Simulation summary

free-standing Hf₀.₅Zr₀.₅O₂ slab (parent phase: monoclinic P21/c, orientation: (011), cation layers: 7), Hf/Zr/Hf/Zr plane sequence, bare faces
functional: r2SCAN+rVV10
remark: not checked against measurements
avg. bond length (cation layer no. 7 from the higher-vacuum-level surface): 2.070 Å

freestanding (011)-oriented ZrO₂ thin film 8 cation layers thick, cut from the ferroelectric orthorhombic Pca2_1 phase, polar c axis, coverage of 3 HF per 38 Å² on each face
functional: r2SCAN+rVV10
remark: not checked against measurements
layer-averaged bond length for cation layer 7 (layer 1 at the positive polar face): 2.138 Å
layer-averaged bond length for cation layer 8 (layer 1 at the positive polar face): 2.097 Å

a free-standing (210) film of 7 cation layers cut from antipolar orthorhombic (Pbca) HfO2, indexed on a 10.0 × 5.2 × 5.0 Å cell, bare
functional: r2SCAN+rVV10
remark: not checked against measurements
avg. bond length (cation layer no. 7 from the higher-vacuum-level surface): 2.061 Å